{"compound": "a-SiO2 with 4.1 surface OH sites per nm²", "system": "band of the O-H stretch of hydrogen-bonded OH bonded to Si (the 2nd highest in wavenumber of 3 such; one mode per cell) at the reacting site before the step O-H* + O-SiMe2(NMe2)* → (O)2SiMe2* + HNMe2 (earlier: SiMe2(NMe2)2 binds at O-H and loses NMe2 as HNMe2), cell area 1.5 nm²", "method": "r2SCAN+rVV10", "remark": "not checked against measurements; one small patch, and a learned potential made the glass", "per-cell infrared absorption intensity for light polarized normal to the surface [km/mol]": 0.3}
{"compound": "cassiterite (tin dioxide)", "system": "indium incorporated on the tin sublattice, direction-averaged, q = -1, n_def = 1e20 cm⁻³, carrier-phonon scattering not included", "method": "r2SCAN + T-matrix and Boltzmann transport", "remark": "this method missed its lab check on dopants that give free carriers", "κ_L (300 K, defect mass perturbation only) [W/m·K]": 47.1}